Computed values

Mg2Cd4S3Se3 (P3m1), +2% biaxial strain in the (0001) plane, other dimensions held | r2SCAN | wavenumber of the lowest-lying optical phonon at the Brillouin zone centre (negative if imaginary): 26.00 cm^-1 | average high-frequency dielectric constant: 5.197 | orientationally averaged refractive index in the long-wavelength limit: 2.280
rhombohedral YCl (yttrium monochloride) (R-3m, rhombohedral) | PBEsol (remark: doubtful: a missing or small moment may come from starting with too little spin, or none) | density of electronic states g(E) within roughly 0.2 eV on either side of the Fermi level: 1.648 states/eV per atom | average electron speed at the Fermi level: 0.790 10⁵ m/s